First-principles data

With GGA-PBEsol, we obtain for the GeTi2O6 (001) surface (space group C2) (17.8 Å thick film) a surface formation energy of 1.6 J/m^2.
Calculations on the (10-11) surface of α-MoB2 (space group P6/mmm) (4.1 Å film) with GGA-PBEsol yield a surface formation energy of 1.8 J/m^2.
With GGA-PBEsol, we obtain for the Cu2GaAlO4 (11-20) surface (space group P-3m1) (5.9 Å thick film) (remark: doubtful: it includes the strain energy of another functional's geometry) a surface formation energy of 1.5 J/m^2.
Calculations on the tetragonal titanium(II) hydride (101) surface (10.2 Å thick film) with LDA (VWN) (remark: doubtful: it includes the strain energy of another functional's geometry) yield a surface formation energy of 1.8 J/m^2.